DFT results

Within PBE0-D3(BJ), gaseous Ru(allyl)2(CO)2 is found to have a shortest Ru-C bond in the coordination sphere of the central atom of 1.885 Å, a r_max(Ru–C), central atom to ligand of 2.265 Å, an intrinsic atomic orbital charge on the central Ru of 0.67 e and a Bader charge of the central Ru atom of 0.76 e.